Computed values

PBEsol on HSE06 geometries run on ordered Hf0.5Zr0.5O2 (Pc, No. 7), Mg_Hf–Ti_Hf complex, polar orthorhombic phase, Hf and Zr in alternate (001) planes, charge -1, spin 1/2, about C1 symmetry, nucleus: Hf with 7 O at 2.02 to 2.28 Å, 2.28 Å from the atom with the most spin (remark: this charge is never the stable one; the isotropic part lacks core polarization) finished: isotropic hyperfine coupling constant of ¹⁷⁷Hf = -12.8 MHz, ¹⁷⁷Hf anisotropic hyperfine parameter b (A∥ = a + 2b) = -0.50 MHz
HSE06 run on monoclinic hafnium dioxide, La_Hf–Zr_Hf complex, charge +1, spin 1, about C1 symmetry, nucleus: Hf with 7 O at 2.02 to 2.45 Å, 5.06 Å from the atom with the most spin (remark: the isotropic part lacks core polarization) finished: isotropic hyperfine coupling constant of ¹⁷⁷Hf = -11.5 MHz, ¹⁷⁷Hf anisotropic hyperfine parameter b (A∥ = a + 2b) = -0.50 MHz
PBEsol on HSE06 geometries run on HfSiO4 (I41/amd), Si on Hf's site next to Si on Hf's site, charge +1, spin 1/2, about C1 symmetry, nucleus: Hf with 8 O at 1.98 to 2.35 Å, 2.35 Å from the atom with the most spin (remark: the isotropic part lacks core polarization) finished: isotropic hyperfine coupling constant of ¹⁷⁷Hf = -9.94 MHz, ¹⁷⁷Hf anisotropic hyperfine parameter b (A∥ = a + 2b) = -0.41 MHz
HSE06 run on beta-trisilicon tetranitride, Hf_Si–V_N complex, charge -2, spin 1/2, on the N site with 3 Si at a mean 1.74 Å, about Cs symmetry, nucleus: Hf with 3 N at 2.06 to 2.07 Å, part of the defect and with the most spin (remark: hardly checked against measurements for such a metal; the orbital term is left out, and may be large; the isotropic part lacks core polarization) finished: isotropic hyperfine coupling constant of ¹⁷⁷Hf = -9.07 MHz, ¹⁷⁷Hf anisotropic hyperfine parameter b (A∥ = a + 2b) = 16.0 MHz